{"compound": "MgSrRh4", "space_group": "F-43m", "method": "PBEsol", "direction-averaged ωp [eV]": 4.531, "product of resistivity and electron mean free path, averaged over directions [10⁻¹⁶ Ω m²]": 9.153, "Poisson's ratio (Hill)": 0.376, "speed of sound (longitudinal, polycrystalline) [km s⁻¹]": 4.808, "transverse wave speed cT in a polycrystalline solid [km s⁻¹]": 2.146, "Debye characteristic temperature from elastic data [K]": 279.6}
{"compound": "TiCu4Al", "space_group": "Cmmm", "method": "PBEsol", "ρ(300 K) [μΩ cm]": 18.2}